Formula, Symmetry, Case, Theory, Remark, Substitution energy [eV]
ordered AlAs0.125Sb0.875, P3m1, "Se substituting for Sb (SeSb) (site 2 of 7), 1-in-21 replacement", r2SCAN-L, doubtful: it includes the strain energy of another functional's geometry, 0.0
monoclinic wolframite ScNbO4, -, "Ag substituting for Nb (AgNb), 1-in-4 replacement", HSE06, -, 13.8